[r2SCAN+D4] 1T-ZrTe2: transmittance of daylight through a film 10 nm thick = 59 %, width of the hyperbolic range of photon energy = 0.00 eV, chroma C* = 21, lightness L* = 66, redness a* = 13, yellowness b* = 17
[DFT (r2SCAN)] Pr2RuCd4 in P4/nmm: transmittance of daylight through a film 10 nm thick = 18 %, plasmonic quality −ε1/ε2 at 633 nm = 0.00, reflectance at 633 nm = 55 %, contrast of the reflectance between polarisations at 633 nm = 1 points, mean ε2 of the transitions between bands from 800 to 2500 nm = 30.6, mean absorption of a small sphere in water from 700 to 1350 nm = 3.4 μm² per μm³
[r2SCAN+rVV10] WO2 in Pbcn: transmittance of daylight through a film 10 nm thick = 58 %, plasmonic quality −ε1/ε2 at 1550 nm = 0.00, reflectance at 1550 nm = 48 %, contrast of the reflectance between polarisations at 1550 nm = 30 points
[DFT (r2SCAN)] IrBi2 in P21/c: transmittance of daylight through a film 10 nm thick = 16 %, plasmonic quality −ε1/ε2 at 633 nm = 0.00, reflectance at 633 nm = 52 %, contrast of the reflectance between polarisations at 633 nm = 5 points, mean ε2 of the transitions between bands from 800 to 2500 nm = 29.8, mean absorption of a small sphere in water from 700 to 1350 nm = 3.3 μm² per μm³
[DFT (r2SCAN)] Sr2C3 in I-43d: transmittance of daylight through a film 10 nm thick = 93 %, plasmonic quality −ε1/ε2 at 633 nm = 2.19, reflectance at 633 nm = 70 %, contrast of the reflectance between polarisations at 633 nm = 0 points